compound; symmetry; case; theory; remark; result
V5Au; Cmmm, No. 65; -; SevenNet-0 (machine-learned potential); -; formation energy 0.0 eV/atom
MgCdZn2TeS3; Cm, No. 8; -; PBEsol+D3(BJ); doubtful: it includes the strain energy of another functional's geometry; energy of mixing from MgCdZn2S4 and MgCdZn2Te4 in the Cm structure 29.66 meV/atom
AgTlGeF6; P312, No. 149; -3% biaxial strain in the (0001) plane; HSE; -; calculated band gap 4.9 eV
InGaS2Se; Cmc21; -1.5% uniaxial strain along [010]; evGW@r2SCAN; -; calculated smallest direct gap 2.881 eV
TaNbCu3Al3; P4mm; -1.5% biaxial strain in the (001) plane; PET-OMAD-S (machine-learned potential); -; lowest optical phonon at the zone centre (negative if imaginary) 99.07 cm⁻¹
Sn7Si; R3m, No. 160; -0.75% biaxial strain in the (11-20) plane; PET-OMAD-S (machine-learned potential); -; "energy relative to the unstrained cell 0.884 meV/atom; mean in-plane stress, positive in tension -0.577 GPa"
ScRuRhGa; F-43m; -; PET-OMat-S (machine-learned potential); -; lowest optical phonon at the zone centre (negative if imaginary) 158.6 cm⁻¹
Ba2MnO2Cl2; I4/mmm; -; HSE; "not the ground state; doubtful: it includes the strain energy of another functional's geometry"; formation energy -2.5 eV/atom
Ge8SSe3Te4; R-3m; -; GAM; -; calculated smallest direct gap 0.552 eV
Hf5CN4; I4/m; at 6 GPa; r²SCAN; -; calculated band gap 0.0 eV
VMoSiGe3; Cm, No. 8; -; PET-OMat-S (machine-learned potential); -; "shear modulus (Hill average) 117.9 GPa; Young's modulus (Hill average) 280.5 GPa; highest zone-centre vibration of the computed cell 318.8 cm⁻¹; energy of mixing from VMoSi4 and VMoGe4 in the C2/m structure 24.98 meV/atom; Poisson's ratio (Hill average) 0.190; longitudinal speed of sound in a polycrystal 6.439 km/s"
SrMgCuZn; R3m, No. 160; -; r²SCAN; -; "density 4.127 g/cm³; mean distance to the nearest neighbour 2.736 Å; lattice constant a 4.531 Å; lattice constant c 16.35 Å; mean distance from the Cu site to its 10 nearest neighbours 2.974 Å"